When a surface Ni atom (bonded to 6 Al and 4 Ni, and to Si and I of the adsorbate; 0.1 Å above the adsorbate-free surface's top heavy atom) beside reacted SiI4 (split into Si (on Al and Ni) and 4 × I (on Al and Ni)) on clean NiAl(110) surface (coverage 1.08 per nm²) is calculated with r²SCAN+rVV10 (remark: other products may be lower), the min. Ni-Al bond distance is 2.44 Å, the largest bond length d(Ni–Al) is 2.59 Å, the length of the shortest nickel–nickel bond is 2.84 Å, the longest Ni–Ni bond length is 2.98 Å, the substrate–adsorbate bond distance d(Ni–Si) is 2.41 Å and the substrate–adsorbate bond distance d(Ni–I) is 2.69 Å.